{"compound": "monoclinic Ag₂MgSiSe₃S", "space_group": "No. 8", "method": "r2SCAN meta-GGA", "volumetric mass density [g/cc]": 4.61, "energy relative to competing phases [meV per atom]": 53, "cohesive energy (E_coh) [eV atom⁻¹]": 3.47}